- orthorhombic Y₃Ir₂Si₃ (Cmcm, #63): r2SCAN meta-GGA imaginary part of the dielectric constant due to interband transitions at 0.5 eV 25, imaginary part of the dielectric constant due to interband transitions at 0.75 eV 22, imaginary part of the dielectric constant due to interband transitions at 1 eV 23, imaginary part of the dielectric constant due to interband transitions at 1.25 eV 22, imaginary part of the dielectric constant due to interband transitions at 1.5 eV 20, imaginary part of the dielectric constant due to interband transitions at 2 eV 15
- hexagonal Sc₆CrTe₂ (P-62m, #189): r2SCAN meta-GGA E_f -0.61 eV/atom
- tetragonal HfTiAg (P4/nmm, #129): r2SCAN meta-GGA free-carrier plasma frequency 2.81 eV, √⟨v_F²⟩ 3.37 ×10⁵ m/s, ρ·λ 21.9 ×10⁻¹⁶ Ω m², lowest plasma frequency ωp 2.72 eV, largest principal value of ωp 2.86 eV, ρλ product along the best axis 20.2 ×10⁻¹⁶ Ω m²
- monoclinic CsKAgBr₃ (P2₁/m, #11): HSE06 hybrid DFT calculated minimum direct band gap 3.88 eV, calculated band gap with SOC 3.79 eV
- monoclinic Ba₂Rh₂Ge (C2/c, #15): r2SCAN meta-GGA 450 nm reflectance 47 %, 550 nm reflectance 48 %, 633 nm reflectance 51 %, 650 nm reflectance 50 %
- orthorhombic ZrWMo (Imma, #74): r2SCAN meta-GGA 450 nm reflectance 60 %, 550 nm reflectance 62 %, 633 nm reflectance 61 %, 650 nm reflectance 62 %
- orthorhombic C₈H₁₂MnN₂O₄S (Pmc2₁, #26): r²SCAN+rVV10 mean Mn spin magnetic moment including the spin polarization it induces 5 Bohr magnetons
- monoclinic Zn₄Si₂O₇(OH)₂ (Cm, #8): r2SCAN meta-GGA convex hull distance ΔE_hull 18 meV/atom, E_coh 4.70 eV/atom, ρ_calc 3.42 g/cm^3
- Zn2FeV3O8 (R-3m): r²SCAN+U average Bader volume of Zn 10.7 Å3, average Bader volume of Fe 7.5 Å3, average Bader volume of V 7.8 Å3, average Bader volume of O 12.1 Å3
- Sc3Rh2IrSn3 (P-62m): r2SCAN meta-GGA (remark: metallic, and in good metals electrons carry most of the heat) ratio of bulk modulus to shear modulus 2.99, longitudinal speed of sound 4.66 km s⁻¹, shear wave velocity 2.24 km s⁻¹, Debye sound velocity vD 2.52 km s⁻¹, Debye temperature TD 281 K, κ_min 0.72 W m⁻¹ K⁻¹
- hexagonal Sc₃AgAl₃Sn₂ (P-62m, #189): r2SCAN meta-GGA Al-site Vzz -0.83 ×10²¹ V/m², EFG asymmetry parameter η at the Al site 0.80, magnitude of the Al quadrupole coupling constant 2.95 MHz, maximum aluminum nuclear quadrupole resonance (NQR) frequency 0.807 MHz, Sn-site Vzz -10.4 ×10²¹ V/m², EFG asymmetry parameter η at the Sn site 0.00
- tetragonal Ba₂LuCu₃O₆ (P4/mmm, #123): r2SCAN meta-GGA pressure coefficient of the band gap dE_g/dP 54.4 meV/GPa, calculated hydrostatic deformation potential of the gap (dE_g/dlnV) -5.22 eV, calculated logarithmic volume derivative of the minimum direct bandgap -6.65 eV, volume scaling exponent of the magnetic moment 0.03, K 96.0 GPa